Calculated properties

WGe2 [I4/mmm], electrons by HSE06+SOC => absolute Seebeck coefficient S(T = 900 K) at doping level N = 1e+18 cm⁻³ -19 μV/K, absolute Seebeck coefficient S(T = 900 K) at doping level N = 1e+19 cm⁻³ -19 μV/K, absolute Seebeck coefficient S(T = 900 K) at doping level N = 1e+20 cm⁻³ -22 μV/K, absolute Seebeck coefficient S(T = 900 K) at doping level N = 1e+21 cm⁻³ -42 μV/K
YbClF [P4/nmm], electrons by r2SCAN+SOC (remark: The undoped crystal's own electrons and holes change the coefficient by 10 μV/K or more up to 10¹⁹ per cm³ at 600 K and up to 10²⁰ at 900 K, and the second set's often at heavier doping and lower temperature too. Those values hang on the gap, and on giving electrons and holes the same relaxation time. r2SCAN usually makes a gap too narrow. HSE06 gives these bands a gap of 2.61 eV) => absolute Seebeck coefficient S(T = 900 K) at doping level N = 1e+18 cm⁻³ -226 μV/K, absolute Seebeck coefficient S(T = 900 K) at doping level N = 1e+19 cm⁻³ -223 μV/K, absolute Seebeck coefficient S(T = 900 K) at doping level N = 1e+20 cm⁻³ -189 μV/K, absolute Seebeck coefficient S(T = 900 K) at doping level N = 1e+21 cm⁻³ -76 μV/K
O6SbScZn2 [R3, #146], conduction-band electrons by HSE06+SOC => absolute Seebeck coefficient S(T = 900 K) at doping level N = 1e+18 cm⁻³ -500 μV/K, absolute Seebeck coefficient S(T = 900 K) at doping level N = 1e+19 cm⁻³ -305 μV/K, absolute Seebeck coefficient S(T = 900 K) at doping level N = 1e+20 cm⁻³ -130 μV/K
AsCaZn [C2/m, #12], positive charge carriers (holes) by r2SCAN+SOC (remark: The undoped crystal's own electrons and holes change the coefficient by 10 μV/K or more up to 10¹⁸ per cm³ at 600 K and up to 10¹⁹ at 900 K, and the second set's often at heavier doping and lower temperature too. Those values hang on the gap, and on giving electrons and holes the same relaxation time. r2SCAN usually makes a gap too narrow. HSE06 gives these bands a gap of 0.77 eV) => absolute Seebeck coefficient S(T = 900 K) at doping level N = 1e+18 cm⁻³ 94 μV/K, absolute Seebeck coefficient S(T = 900 K) at doping level N = 1e+19 cm⁻³ 379 μV/K, absolute Seebeck coefficient S(T = 900 K) at doping level N = 1e+20 cm⁻³ 242 μV/K, absolute Seebeck coefficient S(T = 900 K) at doping level N = 1e+21 cm⁻³ 85 μV/K
triarsenic acid [P-1, #2], conduction-band electrons by HSE06+SOC => absolute Seebeck coefficient S(T = 900 K) at doping level N = 1e+18 cm⁻³ -557 μV/K, absolute Seebeck coefficient S(T = 900 K) at doping level N = 1e+19 cm⁻³ -360 μV/K, absolute Seebeck coefficient S(T = 900 K) at doping level N = 1e+20 cm⁻³ -175 μV/K
SrHI [P4/nmm], electrons by HSE06+SOC => absolute Seebeck coefficient S(T = 900 K) at doping level N = 1e+18 cm⁻³ -625 μV/K, absolute Seebeck coefficient S(T = 900 K) at doping level N = 1e+19 cm⁻³ -428 μV/K, absolute Seebeck coefficient S(T = 900 K) at doping level N = 1e+20 cm⁻³ -241 μV/K, absolute Seebeck coefficient S(T = 900 K) at doping level N = 1e+21 cm⁻³ -102 μV/K
BCaN3Sr2 [P4/mmm, #123], positive charge carriers (holes) by HSE06+SOC => absolute Seebeck coefficient S(T = 900 K) at doping level N = 1e+18 cm⁻³ 700 μV/K, absolute Seebeck coefficient S(T = 900 K) at doping level N = 1e+19 cm⁻³ 502 μV/K, absolute Seebeck coefficient S(T = 900 K) at doping level N = 1e+20 cm⁻³ 304 μV/K, absolute Seebeck coefficient S(T = 900 K) at doping level N = 1e+21 cm⁻³ 113 μV/K
sulvanite-type copper tantalum sulfide [P-43m, #215], positive charge carriers (holes) by r2SCAN+SOC => absolute Seebeck coefficient S(T = 900 K) at doping level N = 1e+18 cm⁻³ 761 μV/K, absolute Seebeck coefficient S(T = 900 K) at doping level N = 1e+19 cm⁻³ 563 μV/K, absolute Seebeck coefficient S(T = 900 K) at doping level N = 1e+20 cm⁻³ 366 μV/K, absolute Seebeck coefficient S(T = 900 K) at doping level N = 1e+21 cm⁻³ 183 μV/K
BeCu2Se4Si [I-42m, #121], positive charge carriers (holes) by HSE06+SOC => absolute Seebeck coefficient S(T = 900 K) at doping level N = 1e+18 cm⁻³ 678 μV/K, absolute Seebeck coefficient S(T = 900 K) at doping level N = 1e+19 cm⁻³ 480 μV/K, absolute Seebeck coefficient S(T = 900 K) at doping level N = 1e+20 cm⁻³ 292 μV/K, absolute Seebeck coefficient S(T = 900 K) at doping level N = 1e+21 cm⁻³ 142 μV/K
BiGaHf2Ni2 [I-42d, #122], positive charge carriers (holes) by r2SCAN+SOC (remark: The undoped crystal's own electrons and holes change the coefficient by 10 μV/K or more up to 10¹⁹ per cm³ at 600 K and up to 10²⁰ at 900 K, and the second set's often at heavier doping and lower temperature too. Those values, of which some even have their sign reversed, hang on the gap, and on giving electrons and holes the same relaxation time. HSE06 gives these bands a gap of 0.42 eV) => absolute Seebeck coefficient S(T = 900 K) at doping level N = 1e+18 cm⁻³ -86 μV/K, absolute Seebeck coefficient S(T = 900 K) at doping level N = 1e+19 cm⁻³ 19 μV/K, absolute Seebeck coefficient S(T = 900 K) at doping level N = 1e+20 cm⁻³ 304 μV/K, absolute Seebeck coefficient S(T = 900 K) at doping level N = 1e+21 cm⁻³ 155 μV/K
NaAlO2 [Pna21], electrons by HSE06+SOC => absolute Seebeck coefficient S(T = 900 K) at doping level N = 1e+18 cm⁻³ -530 μV/K, absolute Seebeck coefficient S(T = 900 K) at doping level N = 1e+19 cm⁻³ -333 μV/K, absolute Seebeck coefficient S(T = 900 K) at doping level N = 1e+20 cm⁻³ -152 μV/K
Ba5Sn3 [I4/mcm, #140], positive charge carriers (holes) by r2SCAN+SOC (remark: The undoped crystal's own electrons and holes change the coefficient by 10 μV/K or more up to 10²⁰ per cm³ at 300 K, up to 10²⁰ at 600 K and up to 10²¹ at 900 K, and the second set's often at heavier doping and lower temperature too. Those values hang on the overlap, and on giving electrons and holes the same relaxation time. r2SCAN can close a real gap. HSE06 gives these bands no gap) => absolute Seebeck coefficient S(T = 900 K) at doping level N = 1e+18 cm⁻³ 29 μV/K, absolute Seebeck coefficient S(T = 900 K) at doping level N = 1e+19 cm⁻³ 29 μV/K, absolute Seebeck coefficient S(T = 900 K) at doping level N = 1e+20 cm⁻³ 34 μV/K, absolute Seebeck coefficient S(T = 900 K) at doping level N = 1e+21 cm⁻³ 31 μV/K
mullite-type Al5BO9, positive charge carriers (holes) by HSE06+SOC (remark: The holes are so heavy that they may hop rather than move in bands, which the calculation assumes) => absolute Seebeck coefficient S(T = 900 K) at doping level N = 1e+18 cm⁻³ 825 μV/K, absolute Seebeck coefficient S(T = 900 K) at doping level N = 1e+19 cm⁻³ 627 μV/K, absolute Seebeck coefficient S(T = 900 K) at doping level N = 1e+20 cm⁻³ 428 μV/K, absolute Seebeck coefficient S(T = 900 K) at doping level N = 1e+21 cm⁻³ 228 μV/K
P2S8Zn3 [P-4n2, #118], conduction-band electrons by r2SCAN+SOC => absolute Seebeck coefficient S(T = 900 K) at doping level N = 1e+18 cm⁻³ -667 μV/K, absolute Seebeck coefficient S(T = 900 K) at doping level N = 1e+19 cm⁻³ -469 μV/K, absolute Seebeck coefficient S(T = 900 K) at doping level N = 1e+20 cm⁻³ -274 μV/K, absolute Seebeck coefficient S(T = 900 K) at doping level N = 1e+21 cm⁻³ -107 μV/K
BaOTeZn [P6_3mc, #186], positive charge carriers (holes) by r2SCAN+SOC => absolute Seebeck coefficient S(T = 900 K) at doping level N = 1e+18 cm⁻³ 586 μV/K, absolute Seebeck coefficient S(T = 900 K) at doping level N = 1e+19 cm⁻³ 389 μV/K, absolute Seebeck coefficient S(T = 900 K) at doping level N = 1e+20 cm⁻³ 201 μV/K, absolute Seebeck coefficient S(T = 900 K) at doping level N = 1e+21 cm⁻³ 78 μV/K
BiLuO4 [P2_1/c, #14], positive charge carriers (holes) by r2SCAN+SOC (remark: The undoped crystal's own electrons and holes change the coefficient by 10 μV/K or more up to 10¹⁹ per cm³ at 900 K, and the second set's often at heavier doping and lower temperature too. Those values, of which some even have their sign reversed, hang on the gap, and on giving electrons and holes the same relaxation time. r2SCAN usually makes a gap too narrow. HSE06 gives these bands a gap of 2.15 eV; The holes are so heavy that they may hop rather than move in bands, which the calculation assumes) => absolute Seebeck coefficient S(T = 900 K) at doping level N = 1e+18 cm⁻³ -158 μV/K, absolute Seebeck coefficient S(T = 900 K) at doping level N = 1e+19 cm⁻³ 622 μV/K, absolute Seebeck coefficient S(T = 900 K) at doping level N = 1e+20 cm⁻³ 454 μV/K, absolute Seebeck coefficient S(T = 900 K) at doping level N = 1e+21 cm⁻³ 258 μV/K
magnesium diselenite [Pbcn, #60], conduction-band electrons by r2SCAN+SOC => absolute Seebeck coefficient S(T = 900 K) at doping level N = 1e+18 cm⁻³ -672 μV/K, absolute Seebeck coefficient S(T = 900 K) at doping level N = 1e+19 cm⁻³ -474 μV/K, absolute Seebeck coefficient S(T = 900 K) at doping level N = 1e+20 cm⁻³ -278 μV/K, absolute Seebeck coefficient S(T = 900 K) at doping level N = 1e+21 cm⁻³ -109 μV/K
AgAlS4Si [I-4, #82], conduction-band electrons by r2SCAN+SOC => absolute Seebeck coefficient S(T = 900 K) at doping level N = 1e+18 cm⁻³ -695 μV/K, absolute Seebeck coefficient S(T = 900 K) at doping level N = 1e+19 cm⁻³ -497 μV/K, absolute Seebeck coefficient S(T = 900 K) at doping level N = 1e+20 cm⁻³ -307 μV/K, absolute Seebeck coefficient S(T = 900 K) at doping level N = 1e+21 cm⁻³ -143 μV/K
Cu2GeS2Se2Zn [Pmn2_1, #31], positive charge carriers (holes) by HSE06+SOC => absolute Seebeck coefficient S(T = 900 K) at doping level N = 1e+18 cm⁻³ 650 μV/K, absolute Seebeck coefficient S(T = 900 K) at doping level N = 1e+19 cm⁻³ 454 μV/K, absolute Seebeck coefficient S(T = 900 K) at doping level N = 1e+20 cm⁻³ 267 μV/K, absolute Seebeck coefficient S(T = 900 K) at doping level N = 1e+21 cm⁻³ 127 μV/K
walstromite (BaCa2O9Si3), positive charge carriers (holes) by HSE06+SOC => absolute Seebeck coefficient S(T = 900 K) at doping level N = 1e+18 cm⁻³ 741 μV/K, absolute Seebeck coefficient S(T = 900 K) at doping level N = 1e+19 cm⁻³ 543 μV/K, absolute Seebeck coefficient S(T = 900 K) at doping level N = 1e+20 cm⁻³ 343 μV/K, absolute Seebeck coefficient S(T = 900 K) at doping level N = 1e+21 cm⁻³ 129 μV/K
LaAgSnTe3 [P21/m], holes by HSE06+SOC => absolute Seebeck coefficient S(T = 900 K) at doping level N = 1e+18 cm⁻³ 539 μV/K, absolute Seebeck coefficient S(T = 900 K) at doping level N = 1e+19 cm⁻³ 350 μV/K, absolute Seebeck coefficient S(T = 900 K) at doping level N = 1e+20 cm⁻³ 173 μV/K, absolute Seebeck coefficient S(T = 900 K) at doping level N = 1e+21 cm⁻³ 65 μV/K
Sr3SeO6 [P21/c], holes by r2SCAN+SOC (remark: The holes are so heavy that they may hop rather than move in bands, which the calculation assumes) => absolute Seebeck coefficient S(T = 900 K) at doping level N = 1e+18 cm⁻³ 905 μV/K, absolute Seebeck coefficient S(T = 900 K) at doping level N = 1e+19 cm⁻³ 706 μV/K, absolute Seebeck coefficient S(T = 900 K) at doping level N = 1e+20 cm⁻³ 508 μV/K, absolute Seebeck coefficient S(T = 900 K) at doping level N = 1e+21 cm⁻³ 312 μV/K
silver perrhenate [I4_1/a, #88], conduction-band electrons by r2SCAN+SOC => absolute Seebeck coefficient S(T = 900 K) at doping level N = 1e+18 cm⁻³ -716 μV/K, absolute Seebeck coefficient S(T = 900 K) at doping level N = 1e+19 cm⁻³ -518 μV/K, absolute Seebeck coefficient S(T = 900 K) at doping level N = 1e+20 cm⁻³ -321 μV/K, absolute Seebeck coefficient S(T = 900 K) at doping level N = 1e+21 cm⁻³ -137 μV/K
F6KRb2Rh [Fm-3m, #225], conduction-band electrons by r2SCAN+SOC => absolute Seebeck coefficient S(T = 900 K) at doping level N = 1e+18 cm⁻³ -825 μV/K, absolute Seebeck coefficient S(T = 900 K) at doping level N = 1e+19 cm⁻³ -626 μV/K, absolute Seebeck coefficient S(T = 900 K) at doping level N = 1e+20 cm⁻³ -428 μV/K, absolute Seebeck coefficient S(T = 900 K) at doping level N = 1e+21 cm⁻³ -228 μV/K